Simulation summary

Cu2ZnGeTe4 (space group I-42m) by r²SCAN => unit-cell edge length a 6.026 Å, c 11.98 Å [observed: a = 5.977, c = 11.883 Å (stannite, 300 K)]
Ni3Au2Zn3 (space group P-4m2), point defect Li_Au (next to 4 Ni and 8 Zn), with 12.5% lithium by WC (remark: doubtful: the k-mesh, or the interpolation on it, may be too coarse) => density of states within about 0.4 eV of the Fermi energy 0.600 states/eV per atom
ordered Ga0.25Al0.75As (space group Cm), point defect Ge_Ga (site 1 of 2), substitution level 1/4 by r²SCAN+D3(BJ)-ATM (remark: doubtful: the moment doesn't fit the electron count, so bands are partly filled on this k-mesh) => calculated largest energy gap near the Fermi level 0.820 eV, calculated energy gap between occupied and unoccupied states 0.000 eV [observed: undoped Ga0.25Al0.75As (alloy, F-43m): band gap = 2.0 eV (300 K, indirect, Schottky barrier photoresponse)]
PbTe2 (space group Pnnm), (010) surface plane, 11.8 Å thick film by r²SCAN => surface energy γ 0.20 J m-2
CoAu3Cu2Sn6 (space group C2/m) by GGA-PBEsol => formation energy per atom -0.15 eV/atom
Cu2ZrS3, point defect I_S (next to 2 Cu and 2 Zr) in a sheet, substitution level 1/18 by GAM => calculated largest energy gap near the Fermi level 0.649 eV, calculated energy gap between occupied and unoccupied states 0.000 eV
Co3Si (space group P6_3/mmc), point defect Be_Si, substitution level 1/6 by r²SCAN => spin polarization P close to the Fermi level -61.89 %, maximum local spin moment 1.683 μ_B
Au6ZnCu (space group P4/mmm) by PET-OMat-S (machine-learned potential) => mixing energy relative to Au3Cu and Au3Zn in the Pm-3m structure -2.652 meV atom⁻¹